Computed values

magnesium heptaboride [Amm2]; diffusion Monte Carlo on cohesion (with LDA's fixed nodes); DMC cohesive energy: 5.48 eV per atom
arsenic pentafluoride [P63/mmc]; diffusion Monte Carlo on cohesion (with LDA's fixed nodes); DMC cohesive energy: 3.46 eV per atom
cubic tetraarsenic hexoxide; diffusion Monte Carlo on cohesion (with LDA's fixed nodes); DMC cohesive energy: 4.07 eV per atom; vs experimental value: cohesive energy 4.1007 eV per atom (arsenolite, 0 K)
yttrium dioxymonocyanamide [P-3m1]; diffusion Monte Carlo on cohesion (with LDA's fixed nodes); DMC cohesive energy: 6.94 eV per atom
stishovite (silicon dioxide); diffusion Monte Carlo on cohesion (with LDA's fixed nodes); DMC cohesive energy: 6.33 eV per atom; vs experimental value: cohesive energy 1809.7 kJ/mol (stishovite, 298 K, enthalpy of atomisation from thermochemical data)
AlPSe2S2 [P222]; diffusion Monte Carlo on cohesion (with LDA's fixed nodes); DMC cohesive energy: 3.57 eV per atom
B2O2S [Cm]; diffusion Monte Carlo on cohesion (with LDA's fixed nodes); DMC cohesive energy: 5.95 eV per atom
strontia [Pm-3m]; diffusion Monte Carlo on cohesion (with LDA's fixed nodes); DMC cohesive energy: 4.79 eV per atom; vs experimental value: SrO (Fm-3m): cohesive energy 1002 kJ/mol (atomization energy of the solid, per formula unit)